Simulation summary

Within r2SCAN, PbTh2N2 [I4/mmm, No. 139] is found to have a density of states at the Fermi energy including spin-orbit interaction of 0.26 per eV per atom.

C9H12N4S2 [Fdd2, No. 43] was studied in r2SCAN+rVV10 shifted to the HSE06 gap, where its long-wavelength index of refraction equals 1.83, its ion-clamped dielectric constant equals 3.37, its refractive index at a wavelength of 589 nm equals 1.89, its long-wavelength Δn equals 0.286, its Δn at 589 nm equals 0.335 and its Abbe number (νd) equals 21.

Ba2Ca3Au2 [C2/m, No. 12] was studied in r2SCAN, where its V/N equals 37.0 Å3/atom.

YNi2Al2 [P4/nmm] was studied in r2SCAN (remark: metallic, and in good metals electrons carry most of the heat), where its ratio of bulk modulus to shear modulus equals 4.12, its longitudinal wave velocity equals 5.34 km s⁻¹, its transverse wave speed cT equals 2.29 km s⁻¹, its average elastic wave velocity vm equals 2.58 km s⁻¹, its characteristic Debye temperature Θ equals 304 K and its lower limit of lattice thermal conductivity equals 0.86 W m⁻¹ K⁻¹.

Within r2SCAN+rVV10, Pb2USe4 [Pbam, No. 55] is found to have a calculated energy band gap of 0.52 eV.

Within r2SCAN+U, CeTa2VO8 [C2/m, No. 12] is found to have a V/N of 12.8 Å3/atom.

ScFeZn [Imma, No. 74] was studied in r2SCAN, where its EFG Vzz (Zn) equals -4.74 ×10²¹ V/m², its EFG asymmetry (Zn) equals 0.47, its unsigned quadrupole coupling constant (QCC) of Zn equals 14.0 MHz and its highest zero-field quadrupole resonance frequency of the Zn nuclei equals 4.03 MHz.

Within r2SCAN, the 155Gd Mössbauer spectrum of Gd3Y5O12 [P1, No. 1] is found to have a mean isomer shift δ with respect to a source in SmPd3 of 0.48 mm/s.